When parallel bilayer GaS sliding from the AbbA BccB to the AbbA CaaC configuration (+2% equibiaxial strain, bottom-up stacking notation, uppercase anions) is calculated with r²SCAN+rVV10 (remark: not checked against measurements), the monolayer 2D elastic constant C11 is 84.3 N/m and the monolayer 2D elastic constant C12 is 17.8 N/m.